Formula & Space group & Case & Functional & Remark & Result \\
\hline
RuCp2 adsorbed on hydroxylated monoclinic HfO2(-111), with 2.3 terminal OH and 2.3 bridging OH per nm² & - & coverage 0.76 per nm², intact & HSE06-D3//r2SCAN+rVV10 & not checked against measurements & ΔE_ads (negative means binding) -0.90 eV \\
cubic Y2O3 & - & niobium on the yttrium site (Nb_{Y}), Wyckoff 8a site, 6-fold coordinated by O, mean neighbour distance 2.28 Å & DD-RSH-CAM & this charge state isn't settled & d_min(Nb–O), q = -1 2.34 Å; off-centre displacement of the Nb atom at charge -1 0.00 Å; d_min(Nb–O), q = -2 2.24 Å; off-centre displacement of the Nb atom at charge -2 0.09 Å \\
ordered Hf0.5Zr0.5O2 & Pc, No. 7 & pair made of fluorine on the oxygen site and hydrogen in an interstitial position (F_{O}–H_{i}), polar orthorhombic phase, Hf and Zr in alternate (001) planes, charge -2, at a 3-fold site of O, C1 symmetry, local vibrational mode: the 3rd highest of 3 & PBEsol at r2SCAN's lattice & - & harmonic frequency calculated in the 96-atom host supercell with one k-point 819 cm⁻¹ \\
ZrO2 in the tetragonal P42/nmc structure with Er replacing 6.25% of the cations, charge-balanced by vacancies on 1.56% of the O sites & - & cell and ions relaxed to zero stress, single Zr30Er2O63 SQS cell & HSE06 on r2SCAN+rVV10 geometries & the same calculation in r2SCAN+rVV10 missed its lab check & energy difference from the polar Pca2_1 phase, E − E(Pca2_1) 4.9 meV per formula unit \\
the reaction cyclo[C(CHC)CHCCHCHCH]* + O* → cyclo[C(CHC)CCCHCHCH]* + OH* on Ru(10-11) & - & - & RPBE//rev-vdW-DF2 & not checked against measurements & ΔE_rxn (species adsorbed separately) 0.43 eV \\
H/Ge(111) at a coverage of one H on every top-layer Ge atom & - & etch step (*Ge)SiHF2 + HCl(g) → *GeH + SiHClF2(g) (HCl breaking the last Si-Ge back bond), in-plane cell area of 1.25 nm² & HSE06-D3(BJ)//r2SCAN+rVV10 with a ωB97M-V cluster correction & r2SCAN+rVV10 missed its lab check on barriers & barrier height ΔE‡ above the adsorbed pre-reaction complex 1.56 eV; barrier height relative to the separated reactants 1.35 eV; reverse activation barrier with respect to the adsorbed final state 2.26 eV \\
diamond cubic Si & - & pair made of carbon at a substitutional site and chromium in an interstitial position (C_{Si}–Cr_{i}), charge 0, spin 2, about Cs symmetry, nucleus: Cr with 1 C at 2.08 Å and 8 Si at 2.39 to 2.95 Å, part of the defect and with the most spin & hybrid DFT (HSE06) & transition-metal guests' couplings missed their lab check; the orbital term is left out, and may be large & ⁵³Cr hyperfine tensor eigenvalue with the smallest absolute value 5.71 MHz; intermediate-magnitude principal value of the ⁵³Cr hyperfine tensor 12.2 MHz; largest-magnitude principal value of the ⁵³Cr hyperfine tensor 14.8 MHz; core spin-polarisation contribution to the ⁵³Cr Fermi contact term 49.2 MHz \\
amorphous InGaZnO4 & - & Zn atom (bonded to 3 O; to 4 O without the defect; 2.58 Å from the defect) at an O vacancy holding one H (charge +1; as H on metal; the missing O was bonded to 2 In, 1 Ga and 1 Zn; nearest metals Ga at 1.7 Å, In at 2.4 Å, Zn at 2.6 Å, In at 2.8 Å and Zn at 3.2 Å) & DFT (r2SCAN) & not checked against measurements; a learned potential made the glass; without the cell's charged background, about 0.2 eV higher per unit of positive charge; with the core hole its sign may differ & Zn 1s binding energy shift in the initial-state approximation, relative to the Zn mean in the pristine film 0.69 eV; initial-state Zn 1s core-level shift (CLS) from the same atom's binding energy in the pristine structure 0.90 eV \\
clean c-TaN(100) with a distorted structure & - & O atom (bonded to C, and to Ta of the surface; accepting an H bond from O) of intact adsorbed hexafluoroacetylacetone (enol), surface coverage 0.65 nm⁻² & r2SCAN ΔSCF on r2SCAN+rVV10 geometries & not checked against measurements; the thin slab distorts; the surface is metastable, as it has a lower form; the slab is probably too thin, so it may be 0.4 eV off & core-level O 1s binding-energy shift (relative to O bonded to C in gaseous Hhfac, after adding the adsorbate-free surface's work function) -3.62 eV; initial-state part of the O 1s shift (relative to O bonded to C in gaseous Hhfac, after adding the adsorbate-free surface's work function) -1.26 eV; final-state (screening) part of the O 1s shift (relative to O bonded to C in gaseous Hhfac, after adding the adsorbate-free surface's work function) -2.36 eV \\
Mo interstitial in hydrogenated amorphous silicon carbonitride (a-SiCN:H, 39 at.% H) & - & average of the lowest-energy sites of the cells & PBEsol on r2SCAN geometries & not checked against measurements; the glass is a bond-switching model; this method may prefer other sites & ε(+1/+2) − Ev 0.29 eV; ε(0/+1) − Ev 0.99 eV \\
amorphous oxide of In and Ga in the atomic ratio 3:1 & - & In atom (neighbours O at 2.11, 2.13, 2.14, 2.18, 2.22 and 2.28 Å; nearest metal In at 3.16 Å; 2.71 Å from the defect) at interstitial H (charge +1; as a hydroxyl; nearest metals In at 2.4 Å, Ga at 2.7 Å, In at 2.7 Å, In at 2.8 Å and In at 2.9 Å) & LAK ΔSCF on r2SCAN geometries & not checked against measurements; a learned potential made the glass; without the cell's charged background, about 0.2 eV higher per unit of positive charge & In 3d chemical shift in binding energy, referenced to the average of all In sites in the defect-free film -0.09 eV \\
H2 on H-terminated Si0.5Ge0.5(100)-(2×1), with one H per dimer atom & - & adsorbed as the whole molecule, 0.82 per square nanometre & r2SCAN+rVV10 & has an imaginary mode, so may not be a minimum; one random arrangement of the alloy & net charge of the adsorbed species by Bader partitioning -0.01 e; adsorption-induced vacuum level shift 0.00 eV \\
breakdown of N2 already adsorbed on mixed aluminum/nickel-terminated NiAl(110) into 2 adsorbed nitrogen atoms & - & - & r2SCAN+rVV10//rev-vdW-DF2 & not checked against measurements & ΔE_rxn (species adsorbed separately) -0.88 eV \\
a free-standing (0001) film of 3 cation layers cut from wurtzite (P63mc) GaN & - & 2×2 cell, with 3 × (OH⁻ added on the positive face and H⁺ added on the negative face) per 35 Å² cell & r2SCAN+rVV10 & not checked against measurements & mean cation Bader charge QB in cation layer 1 from the positively polarised surface 1.69 e; mean cation Bader charge QB in cation layer 2 from the positively polarised surface 1.62 e; mean cation Bader charge QB in cation layer 3 from the positively polarised surface 1.63 e \\
clean Cu(111) & - & N atom (bonded to 2 C and Si; one of 3 alike) of intact adsorbed SiH(NMe2)3, surface coverage 1.14 nm⁻² & PBEsol ΔSCF on r2SCAN+rVV10 geometries & not checked against measurements; the hole is probably overscreened in this small cell & chemical shift ΔEb of the N 1s core level, vacuum-referenced by adding the adsorbate-free surface's work function, relative to N bound to 2 C and Si in an isolated HSi(NMe2)3 molecule -0.02 eV \\
Cr(CO)6-adsorbed hydroxylated m-ZrO2 (-111) surface, 4.5 bridging OH groups/nm² & - & adsorbed as the whole molecule, 0.75 per square nanometre & r2SCAN+rVV10 & - & net charge of the adsorbed species by Bader partitioning -0.03 e; adsorption-induced vacuum level shift -0.21 eV \\
AlN(0001) with 75% NH2 and 25% NH3 on the top-layer Al sites & - & Cl atom (in Cl3Si; bonded to Si; one of 3 alike) of reacted SiCl4 (split into Cl3H2NSi (with NH2 from the slab, with no bond to the surface) and Cl (on Al)), surface coverage 1.00 nm⁻² & r2SCAN ΔSCF on r2SCAN+rVV10 geometries & not checked against measurements; the slab has an unscreened polarization field; other products may be lower & Cl 2p3/2 core-level shift (CLS) from the line of Cl bound to Si in gas-phase SiCl4 -2.00 eV; initial-state component of the Cl 2p3/2 binding energy shift with respect to Cl bound to Si in gaseous SiCl4 -1.25 eV; Cl 2p3/2 BE shift due to final-state effects, referenced to Cl bound to Si in SiCl4 vapor -0.75 eV \\
gaseous InF & - & name: indium monofluoride & CCSD(T)//ωB97X-D3(BJ) & not checked against measurements & vertical IE 10.16 eV; adiabatic ionization potential 10.07 eV; E(neutral) − E(anion) with both at the neutral equilibrium geometry 0.16 eV; AEA 0.20 eV; first VDE of the corresponding monoanion 0.24 eV \\
first transition state in the aqueous cleavage of the Al-N bond of [Al(OH)3-NH2]⁻ (a cluster model of AlN in an alkali) by H2O2 (keeping its O-O bond) & - & 3 further explicit waters, etchant at 1 mol/L, a path on which the metal first binds the new group; at this point: Al-O forms & ωB97M-V/SMD//B3LYP-D4 & - & bond order (Wiberg) of the Al–N linkage to the departing fragment 0.38; q_IAO(central Al) 1.49 e; net atomic charge of the leaving N from IAO population analysis -0.81 e; Al-O WBO (bond being formed) 0.10 \\
SiBrN(CH3)2* → N(CH3)2* + SiBr* on Si-terminated Mo3Si(110) & - & - & harmonic transition-state theory on r2SCAN+rVV10//rev-vdW-DF2 & the same calculation in rev-vdW-DF2 missed its lab check on barriers & log10 of the forward rate constant in s⁻¹ at 200 °C 6.6; log10 of the forward rate constant in s⁻¹ at 300 °C 7.9; log10 of the forward rate constant in s⁻¹ at 400 °C 8.8; common logarithm of the rate constant of the back reaction in s⁻¹ per site, at 300 °C and unit coverages 10.1 \\
a-InGaZnO (In:Ga:Zn = 4:1:1) & - & Zn atom (neighbours O at 1.86, 1.86 and 2.01 Å; nearest metal In at 3.02 Å; 2.51 Å from the defect) at an O vacancy (charge +2; the missing O was bonded to 3 In and 1 Zn; nearest metals In at 2.4 Å, In at 2.4 Å, In at 2.5 Å, Zn at 2.5 Å and Zn at 3.2 Å) & DFT (r2SCAN) & such values missed their lab check; a learned potential made the glass & ⁶⁷Zn quadrupole coupling constant (C_Q) 48.5 MHz; electric field gradient asymmetry parameter 0.71 \\
a-InGaZnO (In:Ga:Zn = 2:1:2) & - & Zn atom (bonded to 4 O; 3.73 Å from the defect) at interstitial H (charge -1; as a hydroxyl; nearest metals Zn at 2.5 Å, In at 2.7 Å, Ga at 2.7 Å, Ga at 2.9 Å and Ga at 3.0 Å) & DFT (r2SCAN) & not checked against measurements; a learned potential made the glass; it may ionize in a larger cell; metals trap two of the electrons, and in HSE06 such forms are almost never as stable as charge +1; includes a lasting rearrangement of the glass; without the cell's charged background, about 0.2 eV higher per unit of positive charge; with the core hole its sign may differ & Zn 1s binding energy shift in the initial-state approximation, relative to the Zn mean in the pristine film -0.29 eV; initial-state Zn 1s core-level shift (CLS) from the same atom's binding energy in the pristine structure -0.09 eV \\
gaseous GeCl2Br2 & - & name: dibromodichlorogermane & binary-encounter-Bethe (BEB) theory on Hartree-Fock orbitals with an ωB97M-V threshold & not checked against measurements & peak total electron-impact ionisation cross-section 15.9 Å²; electron ionization (EI) cross-section peak energy 67 eV \\
oxygen vacancy in amorphous In–Zn–O (In:Zn = 2:1) & - & simulation cell of 168 atoms, sample ID 4 & HSE06 + transition-state theory with r2SCAN prefactors & a learned potential made the glass; not checked against measurements & base-10 logarithm of the defect diffusivity in cm²/s at 100 °C in the +2 charge state -16.6; base-10 logarithm of the defect diffusivity in cm²/s at 200 °C in the +2 charge state -13.3; base-10 logarithm of the defect diffusivity in cm²/s at 300 °C in the +2 charge state -11.2; base-10 logarithm of the defect diffusivity in cm²/s at 400 °C in the +2 charge state -9.7 \\
lone rhenium adatom on Re(0001) & - & - & transition-state theory on r2SCAN+rVV10 & this method missed its lab check on barriers & rate constant k_hop(25 °C) per path, easiest direction 19000 s⁻¹; rate constant k_hop(100 °C) per path, easiest direction 810000 s⁻¹; rate constant k_hop(250 °C) per path, easiest direction 5.8e+07 s⁻¹; rate constant k_hop(400 °C) per path, easiest direction 6.2e+08 s⁻¹ \\
SiH4* + F* → SiH3* + HF* on the Si-terminated C49-TiSi2(021) surface (lattice parameters a < c < b) & - & - & RPBE//rev-vdW-DF2 & a lower path, on which other bonds change too, may exist & activation barrier with respect to the separately adsorbed reactants 1.38 eV \\
gaseous InCl2(NMe3)⁻ & - & singlet, anion of: dichloro(trimethylamine)indium & ωB97X-D3(BJ) & - & Hirshfeld charge on In 0.03 e; charge on each chlorine atom by Hirshfeld partitioning -0.49 e; Hirshfeld charge on the trimethylamine ligand -0.05 e \\
amorphous Ga2O3 & - & Ga atom (bonded to 4 O; 3.67 Å from the defect) at interstitial H (charge -1; as a hydroxyl; nearest metals Ga at 2.4 Å, Ga at 2.4 Å, Ga at 2.8 Å, Ga at 3.0 Å and Ga at 3.3 Å) & DFT (r2SCAN) & such values missed their lab check; a learned potential made the glass; metals trap two of the electrons, and in HSE06 such forms are almost never as stable as charge +1; includes a lasting rearrangement of the glass & ⁷¹Ga quadrupole coupling C_Q (eQV_zz/h) -24.0 MHz; electric field gradient asymmetry parameter 0.57 \\
4H-SiC & - & cobalt in an interstitial position (Co_{i}), spin magnetic moments of 2 and 1 μB in charge states +1 and 0, respectively, metastable in charge state 0 & DD-r2SCAN & one charge is never the lowest (negative U); such values missed their lab check & E_rel (q = +1, from the q = 0 geometry) 1.14 eV \\
bare W(110) & - & surface W atom (bonded to 10 W, and to C of the adsorbate; level with the adsorbate-free surface's top heavy atom; one of 2 alike) beside the adsorbed product of the step AlMe3 → AlMe2* + Me*, coverage 0.88 per nm² & PBEsol ΔSCF on r2SCAN+rVV10 geometries & its lab check passed, but had no case like this; the product may have lower forms & binding energy Eb of the tungsten 4f7/2 level with respect to the Fermi energy after calibration to one experimental line 31.22 eV; XPS chemical shift of W 4f7/2 from the substrate component -0.17 eV \\
Al_W defect 3.1 Å beneath the Si-terminated surface of tetragonal WSi2(112) & - & - & rev-vdW-DF2 & - & vertical offset of Al above the highest atoms of the clean substrate -3.17 Å; off-center displacement of Al 0.04 Å; distance between Al and the closest Si atom 2.60 Å; distance between Al and the closest W atom 3.14 Å; Al Bader charge 1.63 e; maximum host-atom displacement Δr_max 0.22 Å \\
a-GeS2 & - & reaction S-S + HF → S-F + H-S of one molecule with one S-S bond, at one 2.05 Å bond picked as typical, with the attacked S bonded to 1 S and 1 Ge, and the leaving S to 2 S at an angle of 107° to the bond, with the molecule beside it, before it reacts & r2SCAN+rVV10 & a learned potential made the glass & r(S_attacked···S_leaving) 2.05 Å; distance from the molecule-derived F to the attacked S site 4.10 Å; distance between the F of the molecule and the transferred H 0.95 Å; internuclear distance r from the migrating H to the leaving-group S 5.20 Å \\